| Compound | Functional | Remark | Activation enthalpy at 298 K relative to the separated reactants on the singlet surface [kJ mol⁻¹] |
|---|---|---|---|
| gas-phase oxidative addition Ru(C2H5)Cp(CO) + HF → RuH(C2H5)CpF(CO) | r2SCAN-D4//ωB97X-D3(BJ) | the same calculation in ωB97M-V missed its lab check on activation energies; part of the path wasn't followed, so the barrier may be higher | 53.9 |